Compound & Symmetry & measured & Functional & ΔH$_f$ [eV/atom] \\
\hline
Al4Ir2O9 & P-3c1 & - & DFT-HSE06 & -2.21 \\
monoclinic Sm$_2$GeO$_5$ & C2/c & - & DFT-r2SCAN & -3.12 \\
monoclinic LiBe$_2$AlS$_4$ (lithium beryllium aluminum sulfide) & P2$_1$/c & - & DFT-r2SCAN & -1.29 \\
orthorhombic intermetallic Cs$_6$AuCd & Amm2 & - & r2SCAN+rVV10 & -0.08 \\
CaZr2O2N2 & Cmc21 & - & rev-vdW-DF2 & -2.58 \\
orthorhombic TiGe$_7$O$_{16}$ & Fmmm & - & DFT-r2SCAN & -1.99 \\
B2S3 & Cmc21 & B2S3 (phase not stated): formation enthalpy = -252 kJ/mol (298 K) & HSE06+D3 & -0.35 \\
orthorhombic Ca$_3$B$_7$C$_{13}$ & Pmm2 & - & DFT-r2SCAN & -0.24 \\
orthorhombic W$_{23}$Si$_{44}$Bi$_8$As$_2$ & Pmmm & - & DFT-r2SCAN & -0.25 \\
α-Fe$_2$SiO$_4$ & - & formation enthalpy = -1438 kJ/mol, or -2.129 eV/atom (fayalite, 298.15 K) & r2SCAN+U & -2.20 \\
WSi2 & P6222 & WSi2 (I4/mmm): formation enthalpy = -0.325 eV/atom (298 K) & DFT-r2SCAN & -0.27 \\
rhombohedral Mg$_2$B$_2$O & R$\bar{3}$m & - & DFT (LDA) & -1.23 \\
Hf3GaN & Cmcm & - & DFT-PBEsol & -1.11 \\
cubic intermetallic La$_3$Cu$_3$Bi$_4$ & I$\bar{4}$3d & - & HSEsol & -0.85 \\
monoclinic ordered NiGe$_{0.5}$Si$_{0.5}$ & P2$_1$/m & - & DFT-r2SCAN & -0.36 \\
trigonal CaWON$_2$ & P3$_2$ & - & rev-vdW-DF2 & -1.57 \\